DFT results

| Compound | Space group | Theory | Net magnetic moment [μB per atom] |
|---|---|---|---|
| RbScMo2O8 | P-3m1 | r2SCAN+rVV10 | 0.0 |
| CsSrLaF6 | P-6 | PBE0 | 0.0 |
| NbVC | P3m1 | r²SCAN | 0.0 |
| tetragonal Mg5Au4Bi | P4/mmm | PBEsol | 0.0 |